formula	case	method	remark	interaction energy at a separation of 0.6 Å [eV]	interaction energy at a separation of 0.7 Å [eV]	interaction energy at a separation of 0.8 Å [eV]	interaction energy at a separation of 0.9 Å [eV]	interaction energy at a separation of 1 Å [eV]	interaction energy at a separation of 1.1 Å [eV]
neutral Li atom interacting with a neutral O atom in vacuum	lowest state found, referenced to the free atoms	scalar-relativistic CCSD(T)	not checked against measurements	40.40	26.90	16.99	9.259	4.103	0.836